Computed values

| Compound | Case | Method | Remark | Minimum log10 ratio of the uptake rate on Mo(110) to that on Si₃N₄ at 250 °C | log10(uptake rate on Mo(110) / uptake rate on Si₃N₄) at 250 °C, upper limit |
|---|---|---|---|---|---|
| clean Mo(110) vs. a-Si₃N₄, σ(NH₂) = 4.3 nm⁻², σ(NH) = 4.3 nm⁻² | initial uptake of MoO2Cl2 after the inhibitor phenol (100 Pa; a full layer wherever it stays), P_prec = 10 Pa | transition-state theory on r²SCAN+rVV10 (no better than guessing on published processes) | this method missed its lab check on sticking probabilities; first steps on ideal surfaces, not a film's selectivity; one patch of a glass that a learned potential made; the limits are for a further step that takes 1 s or no time; the slab has a lower form; this approach missed its lab check on selectivity; uptake on Mo(110) is rough | -0.9 | 3.2 |